Simulation summary

Task: estimate the HSE06 result for WV2Si6(0 0 1) surface (space group C222, #21) (6.4 Å film).
Answer: work function φ 4.19 eV

Task: estimate the r²SCAN+D3(BJ) result for a Bi(Te) center (site 3 of 3) in Pt2TiSe3Te3 (space group P3m1, #156) (1 in 12).
Answer: lattice parameter a 3.844 Å, cell parameter along the c axis 16.63 Å, mean dopant-site bond length (CN = 3) 2.753 Å and volume change per atom 0.146 %

Task: estimate the CAM-B3LYP result for SrBa2NSb (space group P4/mmm).
Answer: calculated bandgap energy 2.87 eV

Task: estimate the r²SCAN result for a neutral V(Sn) center (10-fold site) in Sn5NiY3 (space group P31m, #157) (27-atom cell).
Answer: DOS within ~0.4 eV of EF 0.550 states/eV per atom

Task: estimate the HSE06 result for MgLiNaTe2 (space group Cm, #8).
Answer: CBM effective mass 0.20 mₑ

Task: estimate the HSE06 result for a neutral Rh-on-Co antisite in RhCo3 (space group P63/mmc) (24-atom cell, Co-rich) (remark: doubtful: it includes the strain energy of another functional's geometry).
Answer: E_form 0.21 eV

Task: estimate the LDA result for K2HfTaO6 (space group Fm-3m).
Answer: DOS within ~0.4 eV of EF 0.477 states/eV per atom

Task: estimate the r²SCAN result for a Cs(Ba) center (14-fold site) in Ag2Ba3 (space group R-3, #148) (1 in 18).
Answer: lattice parameter a 10.51 Å, cell parameter along the c axis 19.52 Å, mean dopant-site bond length (CN = 14) 3.946 Å and volume change per atom 0.274 %